Simulation summary

[PBEsol] BaSr2O3 (P-3m1), P-3m1 order with 17% unlike pairs: ΔHf = -2.8 eV atom⁻¹
[MACE-MPA-0 (machine-learned potential)] fluorite-type cobalt disilicide (Fm-3m): ΔHf = -0.5 eV atom⁻¹; vs experiment: formation enthalpy -0.356 eV/atom (298 K)
[RPBE] B2NP (R3m) (remark: doubtful: it includes the strain energy of another functional's geometry): ΔHf = -0.1 eV atom⁻¹
[vdW-DF-C09] SnGeS2 (Cc): ΔHf = -0.7 eV atom⁻¹
[PW91] AlY3N4 (Cmmm), ordered, space group Imma (remark: doubtful: it includes the strain energy of another functional's geometry): ΔHf = -1.4 eV atom⁻¹
[MACE-MPA-0 (machine-learned potential)] Ga7N3As3Bi (R3m): ΔHf = -0.1 eV atom⁻¹
[PBE] InGa3N3As (Amm2): ΔHf = -0.1 eV atom⁻¹
[PBE+U] MnCaSrF6 (Aea2): ΔHf = -3.8 eV atom⁻¹
[LDA] Zr2HfCa3O9 (Cmmm) (remark: doubtful: it includes the strain energy of another functional's geometry): ΔHf = -3.6 eV atom⁻¹
[revTPSS] AgMo2KC2 (P-6m2) (remark: doubtful: it includes the strain energy of another functional's geometry): ΔHf = 0.5 eV atom⁻¹
[PBE] Cu2AgNi (R-3m) (remark: doubtful: it includes the strain energy of another functional's geometry): ΔHf = 0.1 eV atom⁻¹
[PBEsol] RuCo3GeSi3 (R3): ΔHf = -0.6 eV atom⁻¹
[LDA] Mo4STe7 (Cm) (remark: doubtful: it includes the strain energy of another functional's geometry): ΔHf = -0.4 eV atom⁻¹
[PBE] NbReSi (P-62m): ΔHf = -0.5 eV atom⁻¹
[MACE-MPA-0 (machine-learned potential)] Al3P2Sb (Imm2): ΔHf = -0.4 eV atom⁻¹
[PBEsol] Y2La2N3F3 (Pm): ΔHf = -2.6 eV atom⁻¹
[PET-OMAD-S (machine-learned potential)] Sn2In2Au (I4/mmm): ΔHf = -0.1 eV atom⁻¹
[r2SCAN] Pb2NbZrO6 (P4/mmm): ΔHf = -2.4 eV atom⁻¹
[r2SCAN+D3(BJ)] Te3Cl2 (P21/c): ΔHf = -0.4 eV atom⁻¹; vs experiment: formation enthalpy -0.31951 eV/atom (298.15 K, e.m.f.)
[PBEsol] AgLi7O4 (P2/m): ΔHf = -1.4 eV atom⁻¹
[PBEsol] AuInO (Cmme): ΔHf = -0.3 eV atom⁻¹
[rev-vdW-DF2] SbNbAs2F2 (P-6m2): ΔHf = -0.8 eV atom⁻¹
[PBE] Al4Fe8Er (I4/mmm): ΔHf = -0.2 eV atom⁻¹
[PBE] ThCr2Si2-type Co2LaP2 (remark: doubtful: it includes the strain energy of another functional's geometry): ΔHf = -0.9 eV atom⁻¹